compound	case	theory	remark	migration barrier of the Ag_Cu–V_Cu complex in the [-101] direction [eV]	migration barrier of the Ag_Cu–V_Cu complex in the [1-21] direction [eV]
Ag diffusion along the coincidence interface of Cu(111) with bcc Ta(110)	heterointerface cell of 14:10 surface cells at 10.2°, Ta lattice strained to fit by 3.1% and -2.7%	RPBE	the same calculation in r2SCAN missed its lab check; an idealized interface	0.86	0.86